DFT results

According to r2SCAN ΔSCF on r2SCAN+rVV10 geometries, a surface Al atom (bonded to 3 O, and to Cl of the adsorbate; 0.5 Å above the adsorbate-free surface's top heavy atom; one of 2 alike) beside the adsorbed product of the step HfCl3* → HfCl2* + Cl* (earlier: HfCl4 dissociates at its bond to Cl) on clean α-Al2O3(0001) slab (areal coverage of 0.73 per square nanometer) (remark: its lab check passed, but had no case like this; the product may have lower forms) has an Al 2p3/2 binding energy shift relative to the substrate peak of -0.70 eV, an initial-state contribution to the Al 2p3/2 core-level shift relative to the substrate peak of -1.00 eV and an Al 2p3/2 final-state shift vs. the substrate line of 0.30 eV.
According to RPBE//r2SCAN+rVV10, the reaction Si4H10(g) → Si2H5* + Si2H5* (dissociative adsorption; the two halves go to facing atoms of two dimer rows) at whichever two nearby dimer atoms give the lowest path (bare Si and bare Si) on clean Si(001)-2×1 (2.36 nm² cell) (remark: not checked against measurements; a state with two lone dangling bonds may have a lower, spin-polarized form) has a reaction energy relative to the separated reactants of -1.08 eV.